Q: What does r2SCAN give for Ti substituting for Si at the Σ9 (221)[1-10] symmetric tilt grain boundary in fluorite CoSi2 (0.79 solute atoms per nm²)?
A: The minimum Ti–Si separation is 2.47 Å, the minimum Ti–Co separation is 2.61 Å, the Bader-analysis charge state of the titanium solute (negative = electrons gained) is 1.34 e and the normal expansion relative to the clean grain boundary is -0.04 Å.